Simulation summary

When Hf3SiO8 in Immm (-0.8% uniaxial strain along [010]) is calculated with HSE06@PBE, the theoretical band gap Eg is 4.61 eV.

We ran PBE on PbZnTe2 in R-3m (on the lattice of SnZnTe2) and found that its theoretical band gap Eg is 0.00 eV.

We ran GW (G0W0 from PBE) on wurtzite aluminium nitride (-1.5% [112̄0] uniaxial strain) and found that its theoretical band gap Eg is 5.90 eV. Measurements on unstrained AlN (wurtzite, P63mc) find a band gap of 6.2 eV (300 K, direct).

We ran HSEsol on ScYO₃ in No. 156 and found that its theoretical band gap Eg is 5.33 eV. In experiments on ScYO3 (phase not stated), the band gap is 5.8 eV (film, co-sputtered on Ge).

We ran revPBE on CoPtNi2Al4 in I4/mmm (-1.5% biaxial strain in the (001) plane) and found that its theoretical band gap Eg is 0.00 eV.

When argutite (germanium(IV) oxide) is calculated with GW (G0W0 from PBE), the theoretical band gap Eg is 4.05 eV. In experiments on it, the band gap is 4.68 eV (rutile).

When Ga₂AlSb₃ in No. 44 is calculated with HSE06@PBE, the theoretical band gap Eg is 1.13 eV.

When GaAl2BP4 in P3m1 is calculated with PBE0@PBE, the theoretical band gap Eg is 2.18 eV.

We ran GW (G0W0 from PBEsol) on MoSTe in No. 160 (under 1 GPa) and found that its theoretical band gap Eg is 0.55 eV.

We ran r²SCAN on PtAg3 in Cmmm (on the lattice of CoAg3) and found that its theoretical band gap Eg is 0.00 eV.

When TaW₆ in No. 139 is calculated with rVV10, the theoretical band gap Eg is 0.00 eV.

When TiPtSi in F-43m is calculated with r²SCAN, the theoretical band gap Eg is 1.09 eV.